DFT results

| formula | symmetry | system | theory | remark | result |
|---|---|---|---|---|---|
| MgCd | Pmma | r2SCAN structure, axes b < a < c | r²SCAN | - | G/A (ballistic) across (001) 0.524 ×10¹⁵ S/m²; G/A (ballistic) across (100) 0.554 ×10¹⁵ S/m²; G/A (ballistic) across (010) 0.629 ×10¹⁵ S/m²; G/A (ballistic) across (110) 0.626 ×10¹⁵ S/m²; G/A (ballistic) across (101) 0.541 ×10¹⁵ S/m²; G/A (ballistic) across (011) 0.595 ×10¹⁵ S/m² |
| orthorhombic SrMg2Pd | Cmcm | r²SCAN geometry, a < c < b setting | HSE06 | - | G/A (ballistic) across (001) 0.572 ×10¹⁵ S/m²; G/A (ballistic) across (100) 0.455 ×10¹⁵ S/m²; G/A (ballistic) across (010) 0.305 ×10¹⁵ S/m²; G/A (ballistic) across (110) 0.464 ×10¹⁵ S/m²; G/A (ballistic) across (101) 0.514 ×10¹⁵ S/m²; G/A (ballistic) across (011) 0.517 ×10¹⁵ S/m² |
| Al3Ni | Pnma | - | TASK | not checked against measurements | G/A (ballistic) across (111) 0.465 ×10¹⁵ S/m²; orientation-averaged ballistic conductance per unit area 0.472 ×10¹⁵ S/m² |
| antiperovskite La3InN | Pm-3m | r2SCAN-relaxed structure | GGA-PBEsol | without dispersion, so weakly bound layers or chains may lie too far apart | G/A (ballistic) across (001) 0.333 ×10¹⁵ S/m²; G/A (ballistic) across (110) 0.356 ×10¹⁵ S/m²; G/A (ballistic) across (111) 0.368 ×10¹⁵ S/m² |